Simulation summary

Task: estimate the r²SCAN+rVV10 with HSE06 band edges result for the Zn₂SnO₄(010) [spinel (110)]/ZnTe(110) heterojunction.
Answer: valence band lineup (Zn₂SnO₄ measured from ZnTe) -2.27 eV and conduction band lineup (Zn₂SnO₄ measured from ZnTe) -1.48 eV

Task: estimate the dielectric-dependent PBE0 result for an a-Al₀.₉Si₀.₁O₁.₃₃N₀.₁₅ gate dielectric on GaN (remark: a learned potential made the glass).
Answer: computed E_g of the dielectric 6.581 eV